We ran DFT (PBEsol) on Hf4GaPbAs6 in No. 121 and found that its bulk modulus is 114 GPa.

We ran MACE-MPA-0 (machine-learned potential) on RuCoNiAl3 in No. 99 and found that its bulk modulus is 178 GPa.

When Sc2PdAl6 in No. 164 is calculated with DFT (PBEsol), the bulk modulus is 95 GPa.

When GaAl2PSb2 in No. 44 is calculated with DFT (PBEsol), the bulk modulus is 61 GPa.

When ZrTe4 in No. 124 is calculated with r2SCAN meta-GGA, the bulk modulus is 28 GPa.

We ran SevenNet-l3i5 (machine-learned potential) on ZnGaPO in Pca21 and found that its bulk modulus is 83 GPa.

When NaAgS in Cmme is calculated with DFT-LDA, the bulk modulus is 35 GPa.

We ran SOGGA on Cd5SnS4Se2 in No. 164 and found that its bulk modulus is 78 GPa.

When Ca3SnPb2Te6 in No. 12 is calculated with DFT (PBEsol), the bulk modulus is 43 GPa.

We ran DFT (PBEsol) on CaLaAgS3 in No. 11 and found that its bulk modulus is 59 GPa.

We ran EAM (force field) on PtAl7 in No. 2 and found that its bulk modulus is 101 GPa.

We ran DFT (PBEsol) on KHgBiBr3Cl3 in P1 (remark: doubtful: it relaxed to a cell whose proportions differ from the given one's by over 8%) and found that its bulk modulus is 11 GPa.